First-principles data

- O$_{12}$TaV$_5$ [No. 12]: DFT (r2SCAN) net spin moment 0.33 μB/atom
- Ca2CeIr [Cmcm]: r²SCAN+SOC net spin moment 0.27 μB/atom
- Mo$_2$PtTe$_8$V [No. 10]: DFT (LDA) net spin moment 0.12 μB/atom
- CoFePt$_4$ [No. 11]: BEEF-vdW net spin moment 1.03 μB/atom
- manganese sulfate [No. 63]: PBEsol+U net spin moment 0.83 μB/atom
- Ga$_3$Mn$_2$ [No. 83], magnetic ordering: ferromagnetic: DFT (LDA) net spin moment 0.90 μB/atom
- Fe$_3$GeN [No. 63]: DFT (PBEsol) net spin moment 0.75 μB/atom
- Rh$_2$Si$_2$U [No. 139]: HSEsol net spin moment 0.00 μB/atom
- Mn$_3$Pt$_7$ [No. 12], -3% uniaxial deformation along [010], cell otherwise fixed: DFT (PBEsol) net spin moment 1.19 μB/atom
- GdAgSe2 [I41md]: DFT (PBEsol) net spin moment 1.75 μB/atom
- Ni$_7$Rh [No. 225]: hybrid DFT (HSE06) net spin moment 0.90 μB/atom
- FeIn$_5$Ru$_4$ [No. 123]: hybrid DFT (HSE06) net spin moment 0.32 μB/atom